r2SCAN gives CaN4 (I4/mmm) a spin polarisation of the current, negative for the minority spin of 0.00 %, a lowest plasma frequency of any direction of 2.40 eV, a highest plasma frequency of any direction of 4.64 eV, a resistivity times mean free path of 11.9 10⁻¹⁶ Ω m², a resistivity times mean free path, along the best axis of 9.2 10⁻¹⁶ Ω m² and a resistivity times mean free path, along the worst axis of 28.2 10⁻¹⁶ Ω m².
r2SCAN+rVV10 predicts that RbKZrTe$_3$ (C2/m) has a volume of 36.0 Å³ per atom.
r2SCAN+U predicts that Cs5NiO2(O2)2 (P-1) has a formation energy of -1.20 eV per atom.
r2SCAN gives FeNi$_2$B$_3$ (Cmcm) a formation energy of -0.26 eV per atom.
r2SCAN+U gives AlWO$_4$ (Cmmm) (temperature: 300) (remark: without scattering by spins) a lattice thermal conductivity in its best direction at 300 K by the Boltzmann equation in r2SCAN+U of 22.60 W/(m K), a mean lattice thermal conductivity with one isotope of each element at 300 K by the Boltzmann equation in r2SCAN+U of 19.18 W/(m K), a lattice thermal conductivity along a at 300 K by the Boltzmann equation in r2SCAN+U of 22.60 W/(m K), a lattice thermal conductivity along b at 300 K by the Boltzmann equation in r2SCAN+U of 17.66 W/(m K) and a lattice thermal conductivity along c at 300 K by the Boltzmann equation in r2SCAN+U of 16.84 W/(m K).
PBEsol predicts that a (103)-oriented surface of TiV$_3$O (P4/mmm) (remark: perhaps lowered by a distortion) has a surface energy of 3.81 J/m².
r2SCAN predicts that TaWC (P31m) has a shear modulus of 170 GPa and a Young's modulus of 432 GPa.
In the lab, Bi2Ti2O7 (Fd-3m) shows a band gap of 3.0 eV. In the lab, Bi2Ti2O7 (pyrochlore, Fd-3m) shows a band gap of 2.8 eV (approximate). QSGW with the vertex predicts that Bi2Ti2O7 (Cc) has a band gap by QSGW with the vertex of 4.40 eV and a least direct gap by QSGW with the vertex of 4.65 eV.
When TaC (phase not stated) is measured, the mean surface energy is 1.29 J/m² (1373 K). r2SCAN gives the (10-11) surface of TaC (P63/mmc) a surface energy of 2.99 J/m².
r2SCAN predicts that orthorhombic yttrium tungstate has a magnetic moment of 0.00 μB per atom.
r2SCAN predicts that a (11$\bar{2}$0)-oriented surface of C14 Ta$_2$Ni$_3$Si has a work function of 4.63 eV.
Boltzmann transport at a constant relaxation time (r2SCAN's bands fitted to HSE06's, with spin-orbit coupling) gives KBaBiUO7 (Imma) (temperature: 900, bands: hse06, doping: 19) a Seebeck coefficient with 10¹⁹ electrons per cm³ at 900 K from the bands alone of -572 μV/K, a conductivity mass with 10¹⁹ electrons per cm³ at 900 K of 2.02 mₑ, a complexity factor with 10¹⁹ electrons per cm³ at 900 K of 1.7, a peak power factor with electrons at 900 K for 10 fs of 42.8 μW/(cm K²), a peak power factor with electrons at 900 K for 10 fs along the best axis of 125.9 μW/(cm K²) and a ratio of the best axis's peak power factor with electrons at 900 K to the worst axis's at that doping of 115.4.
PBEsol gives a (210)-oriented surface of Zr$_2$N (P4$_2$/mnm) a surface energy of 2.15 J/m².
strained cells' stresses (r2SCAN+rVV10) gives alpha-zirconium nitride iodide (temperature: 300, bands: hse06, carriers: electrons, doping: 18) a longitudinal modulus, as AMSET was given it of 79 GPa.
Measurements on ZrO2 (phase not stated) find an electronic permittivity of 4.8 (refractive index squared). r2SCAN predicts that anatase-type ZrO2 (I41/amd) has an electronic permittivity by r2SCAN of 4.12.
PBEsol predicts that DyNbB$_4$ (P6/mmm) (remark: 4f moments left out) has a magnetic moment of 0.00 μB per atom.
Meep, on r2SCAN gives BaIr2B2 (Fddd) a wire-grid extinction ratio at 248 nm of 28.3 dB and a wire-grid transmittance at 248 nm of 44 %.
r2SCAN gives a (210)-oriented surface of HfMo (Pm$\bar{3}$m) a work function of 3.85 eV.
r2SCAN predicts that AlC$_2$P (I$\bar{4}$2d) has a bulk modulus of 212 GPa.
r2SCAN gives Nb$_7$Bi (Im$\bar{3}$m) a magnetic moment of 0.00 μB per atom.
r2SCAN gives Ca3Mg6SnGeSi3 (P4mm) a volume of 23.1 Å³ per atom.
r2SCAN gives ReAl$_2$ (P6$_2$22) a density of 9.29 g/cm³, an energy above competing phases of 41 meV/atom, a cohesive energy of 5.24 eV/atom and a states at Fermi level of 0.52 per eV per atom.
HSE06+D3 gives trifluoroborane (P$\bar{1}$) a magnetic moment of 0.00 μB per atom.
r2SCAN+rVV10 predicts that AgIn2SbTe2 (I-4m2) has a formation energy of -0.28 eV per atom.